Simulation summary

1. Si: silicon with 1 N and 1 H added, and 3 Si removed, in charge state −2, structure ed9e70: DFT (r2SCAN) energy difference ΔE with respect to the starting configuration -0.81 eV
2. HfO2: the (−111) surface of monoclinic HfO2 with 3 F, 1 O and 2 H added, structure 5f5240: DFT (r2SCAN) energy difference ΔE with respect to the starting configuration -4.23 eV
3. SiO2: α-quartz with 1 N and 1 O added, in charge state −2, structure 6cf45c: PBEsol energy difference ΔE with respect to the starting configuration -0.80 eV
4. SiC: 4H-SiC with 1 N and 1 H added, structure 735f0d: PBEsol energy difference ΔE with respect to the starting configuration -0.59 eV